1. gas-phase dissociative ionization e⁻ + AsCl2(NEt2) → AsCl(NEt2) + Cl⁺ + 2 e⁻: r2SCAN-D4//ωB97X-D3(BJ) (remark: not checked against measurements) thermochemical threshold energy at 0 K 16.33 eV
2. A-type La2O3, O-H pair (O_i–H_i), charge +1, on the O site with 6 La at 2.73 Å, atom: O with 1 H at 0.98 Å, 6 La at 2.74 to 2.99 Å and 1 O at 3.40 Å, 1.0 Å from the defect: r²SCAN Bader charge of O (ground state) -1.38 e, change in the Bader charge of O (from the perfect crystal) 0.06 e